r2SCAN meta-GGA gives K2ZnO2 (space group Ibam) a root-mean-square displacement of potassium atoms along a at 298 K of 0.144 angstrom, an rms displacement of K along the b axis at 298 K of 0.129 angstrom, a root mean square atomic displacement (K, ∥ c, 298 K) of 0.181 angstrom, a root-mean-square displacement of zinc atoms along a at 298 K of 0.119 angstrom, an rms displacement of Zn along the b axis at 298 K of 0.125 angstrom and a root mean square atomic displacement (Zn, ∥ c, 298 K) of 0.105 angstrom. r2SCAN+SOC predicts that n-type conduction in GaP has an absolute Seebeck coefficient S(T = 300 K) at doping level N = 1e+18 cm⁻³ of -524 μV/K, an absolute Seebeck coefficient S(T = 300 K) at doping level N = 1e+19 cm⁻³ of -328 μV/K, an absolute Seebeck coefficient S(T = 300 K) at doping level N = 1e+20 cm⁻³ of -147 μV/K and an absolute Seebeck coefficient S(T = 300 K) at doping level N = 1e+21 cm⁻³ of -56 μV/K.